Computed values

1. Ag2Mg2TeO6 [C2/m], at 300 K: r2SCAN phonon thermal conductivity (κ_ph) 12 W/m-K, phonon thermal conductivity of the isotopically pure crystal 12 W/m-K, lattice thermal conductivity including grain-boundary scattering (100 nm grains) 6.8 W/m-K, phononic thermal diffusivity 5.4 mm²/s, volumetric heat capacity at constant volume 2.28 MJ/(m³ K), mode-heat-capacity-weighted average anharmonic linewidth as a percentage of frequency 2.5
2. SrAlON [Pca21], at a temperature of 600 K: r2SCAN phonon thermal conductivity (κ_ph) 2.2 W/m-K, phonon thermal conductivity of the isotopically pure crystal 2.2 W/m-K, lattice thermal conductivity including grain-boundary scattering (100 nm grains) 2.0 W/m-K, phononic thermal diffusivity 0.84 mm²/s, volumetric heat capacity at constant volume 2.67 MJ/(m³ K), mode-heat-capacity-weighted average anharmonic linewidth as a percentage of frequency 6.0
3. Zr3Ni4Sb2As2 [I-42m], electrons: HSE06 + spin-orbit coupling Seebeck coefficient at 600 K and a carrier concentration of 1e+18 cm⁻³ -566 μV/K, Seebeck coefficient at 600 K and a carrier concentration of 1e+19 cm⁻³ -376 μV/K, Seebeck coefficient at 600 K and a carrier concentration of 1e+20 cm⁻³ -216 μV/K, Seebeck coefficient at 600 K and a carrier concentration of 1e+21 cm⁻³ -92 μV/K
4. AgAlSeS [I212121]: r2SCAN highest linear electro-optical (Pockels) coefficient 2.14 pm/V, maximum electro-optic figure of merit n³r 29.1 pm/V, maximum electro-optic figure of merit n³r/ε (ε along the field) 3.58 pm/V
5. BaAl2Si3O4N4 [Cmc21]: r2SCAN powder SHG coefficient 0.74 pm/V, largest second-harmonic generation d coefficient for all-parallel polarisations 1.15 pm/V, Miller's rule coefficient Δ 0.068 pm/V
6. TlGaSe2 [I4/mcm]: HSE06 + spin-orbit coupling intrinsic Seebeck coefficient along the a axis at 600 K 161 μV/K, intrinsic Seebeck coefficient along the a axis at 900 K 117 μV/K, undoped c-axis Seebeck coefficient at 600 K -672 μV/K, undoped c-axis Seebeck coefficient at 900 K -489 μV/K
7. triclinic CaSi2O5, at a temperature of 300 K: r2SCAN median group speed of heat-carrying modes in the direction of best heat conduction 4.2 km/s, median phonon scattering time for heat-carrying modes in the direction of best heat conduction 7.1 ps
8. Dy3InC [Pm-3m], electrons: r²SCAN + spin-orbit coupling (remark: The undoped crystal's own electrons and holes change the coefficient by 10 μV/K or more up to 10²⁰ per cm³ at 300 K, up to 10²⁰ at 600 K and up to 10²¹ at 900 K, and the second set's often at heavier doping and lower temperature too. Those values hang on the overlap, and on giving electrons and holes the same relaxation time. r2SCAN can close a real gap. In the DFT code and without spin-orbit coupling, HSE06 gives these bands no gap) maximum power factor divided by relaxation time at room temperature 5.7 ×10¹⁰ W/(m K² s), maximum power factor divided by relaxation time at 600 K 18 ×10¹⁰ W/(m K² s), maximum power factor divided by relaxation time at 900 K 31 ×10¹⁰ W/(m K² s)
9. CoPtF6 [R-3]: r²SCAN+U vibrational contribution to the free energy at 50 K 56 meV per atom, vibrational contribution to the free energy at 100 K 54 meV per atom, vibrational contribution to the free energy at 200 K 43 meV per atom, vibrational contribution to the free energy at 298 K 23 meV per atom, vibrational contribution to the free energy at 600 K -75 meV per atom, vibrational contribution to the free energy at 1000 K -262 meV per atom
10. BaBi3Fe3TiO12 [R3]: r²SCAN+U and HSE06 elastic tensor component C11 237 GPa, elastic tensor component C12 100 GPa, elastic tensor component C13 40.2 GPa, elastic tensor component C33 162 GPa, elastic tensor component C44 36.3 GPa, elastic tensor component C14 -24.3 GPa
11. ordered Ga0.25Al0.75N [P-43m]: r2SCAN specific heat at constant volume at 298 K 0.600 J/g·K
12. ScAgSn [P-62m], electrons: r²SCAN + spin-orbit coupling (remark: The undoped crystal's own electrons and holes change the coefficient by 10 μV/K or more up to 10²¹ per cm³ at 300 K, up to 10²¹ at 600 K and up to 10²¹ at 900 K, and the second set's often at heavier doping and lower temperature too. Those values, of which some even have their sign reversed, hang on the overlap, and on giving electrons and holes the same relaxation time. r2SCAN can close a real gap. HSE06 gives these bands no gap) Seebeck coefficient at room temperature and a carrier concentration of 1e+18 cm⁻³ -10 μV/K, Seebeck coefficient at room temperature and a carrier concentration of 1e+19 cm⁻³ -10 μV/K, Seebeck coefficient at room temperature and a carrier concentration of 1e+20 cm⁻³ -9 μV/K, Seebeck coefficient at room temperature and a carrier concentration of 1e+21 cm⁻³ -5 μV/K